DFT results

HISS predicts that a neutral P vacancy defect in NiP₂Si (P-4m2, #115) (32-atom cell) has a density of states within about 0.4 eV of the Fermi level of 0.267 states/eV per atom.

PBEsol gives Au₃Ga₄PdY₂ (C222, #21) a density of states within about 0.4 eV of the Fermi level of 0.485 states/eV per atom.

LDA gives a substitutional W impurity at the Nb site in beta-CNb₂ (1 in 18) a density of states within about 0.4 eV of the Fermi level of 0.462 states/eV per atom.

r2SCAN gives Sr substituting for Ca in CaAgZn4 (F-43m) (1 in 4) a density of states within about 0.4 eV of the Fermi level of 0.373 states/eV per atom.

PBEsol predicts that a substitutional In impurity at the Sb site in A15 SbV₃ (1 in 8) has a density of states within about 0.4 eV of the Fermi level of 1.005 states/eV per atom.

r2SCAN+SOC gives P substituting for Si (site 1 of 2) in NbMoSi2C4 (P3m1) (1 in 8) a density of states within about 0.4 eV of the Fermi level of 0.429 states/eV per atom.

LDA predicts that a substitutional Zn impurity at the Sn site in GaMg₉Sn₂ (P4/mmm, #123) (1 in 8) has a density of states within about 0.4 eV of the Fermi level of 0.355 states/eV per atom.

WC predicts that AuBa₆PdPt₂ (R3, #146) has a density of states within about 0.4 eV of the Fermi level of 0.554 states/eV per atom.

PBEsol predicts that SrGaSb (Pnma) has a density of states within about 0.4 eV of the Fermi level of 0.168 states/eV per atom, a shear modulus (Hill average) of 18.08 GPa, a Young's modulus (Hill average) of 46.52 GPa, a Poisson's ratio (Hill average) of 0.287, a longitudinal speed of sound in a polycrystal of 3.406 km/s and a transverse speed of sound in a polycrystal of 1.862 km/s.

r2SCAN+SOC predicts that InSbSn (R3m, #160) has a density of states within about 0.4 eV of the Fermi level of 0.396 states/eV per atom.

LDA gives As substituting for Si (site 3 of 5) in Si5C (P2/m) (1 in 20) a density of states within about 0.4 eV of the Fermi level of 0.125 states/eV per atom.

PBEsol gives a substitutional Cd impurity at the In site in InMgPdTi (P4mm, #99) (1 in 8) a density of states within about 0.4 eV of the Fermi level of 0.791 states/eV per atom.

LAK predicts that Mn substituting for Cr in Ti2Cr2AlC3 (P63/mmc) (25% Mn) has a density of states within about 0.4 eV of the Fermi level of 0.303 states/eV per atom, a spin polarisation near the Fermi level of 17.49 %, a net spin moment of the cell of 8.237 μB and a largest spin moment on one atom of 2.442 μB.

r2SCAN gives a substitutional Ta impurity at the Ca site in Au₂CaSr₂ (P4/mbm, #127) (1 in 6) a density of states within about 0.4 eV of the Fermi level of 0.643 states/eV per atom.

PBEsol gives a substitutional Pt impurity at the Au site (site 1 of 3) in Al₃Au₄Sr₂Zn (C222, #21) (1 in 12) a density of states within about 0.4 eV of the Fermi level of 0.482 states/eV per atom.

HSE06 predicts that ZrCoSi (P4/nmm) has a density of states within about 0.4 eV of the Fermi level of 0.455 states/eV per atom.